DFT (r2SCAN) run on rhombohedral Ta15Rb2O32 (R-3) finished: net spin moment = 0.02 Bohr magnetons per atom